Simulation summary

the aqueous cleavage of the Ge-Si bond of Ge(SiH3)(OH)2-SiH3 (a cluster model of SiGe) by water (helped by HF), 3 further explicit waters, etchant at 1 mol/L, direct path with no adduct | r²SCAN-D4/SMD//B3LYP-D4 (remark: this method missed its lab check; the change with temperature is unreliable; ωB97M-V's barriers for Ge and SiGe are far above those from measured etch rates) | log10(k_Eyring/s⁻¹) per bond at 80 °C with 1 mol/L etchant -11.1
the aqueous cleavage of the Ge-Si bond of Ge(SiH3)2F-SiH3 (a cluster model of SiGe) by HF2⁻, 3 further explicit waters, etchant at 1 mol/L, direct path with no adduct | ωB97M-V/C-PCM//B3LYP-D4 (remark: this method missed its lab check; the change with temperature is unreliable; ωB97M-V's barriers for Ge and SiGe are far above those from measured etch rates) | log10(k_Eyring/s⁻¹) per bond at 80 °C with 1 mol/L etchant -11.2
Si–Si bond cleavage in the SiGe cluster model SiH(GeH3)2-SiH3 by F⁻ in aqueous solution, 3 further explicit waters, etchant at 1 mol/L, associative path | PBE0-D3(BJ)/SMD//B3LYP-D4 (remark: this method missed its lab check; the change with temperature is unreliable) | log10(k_Eyring/s⁻¹) per bond at 80 °C with 1 mol/L etchant -6.8
oxidation of Ge(GeH3)(SiH3)(OH)–SiH3 (SiGe model cluster) at the Ge–Si bond by CH3COOOH(aq), 3 further explicit waters, etchant at 1 mol/L, multistep oxidation | r²SCAN-D4/SMD//B3LYP-D4 (remark: this method missed its lab check; the change with temperature is unreliable; ωB97M-V's barriers for Ge and SiGe are far above those from measured etch rates) | log10(k_Eyring/s⁻¹) per bond at 80 °C with 1 mol/L etchant 0.6